At the PET-OMat-S (machine-learned potential) level, the (101) Y3RuAu2 surface [P4/mmm] (9.9 Å thick film) shows a surface energy of 1.15 J/m². According to WC, the (010) surface of GaAlS2Se [Cm] (11.2 Å film) (remark: doubtful: it includes the strain energy of another functional's geometry) has a surface energy of 0.43 J/m². At the PBEsol level, the (10-10) surface of Mn2Fe3Al4 [P-3m1] (3.5 Å film) shows a surface energy of 2.50 J/m². According to PET-OMat-S (machine-learned potential), the (010) AuAg3 surface [C2/m] (4.3 Å thick film) has a surface energy of 0.89 J/m².